Simulation summary

1. Cu (Fm-3m), solute W on the (111) surface, unreconstructed, with the A step (close-packed, with a square microfacet), on the vicinal (557) surface with terraces 12.4 Å wide, one W per 7.6 Å of step, with W as an adatom on the terrace: r2SCAN+rVV10 on rescaled PBEsol geometries W magnetic moment 2.7 μ_B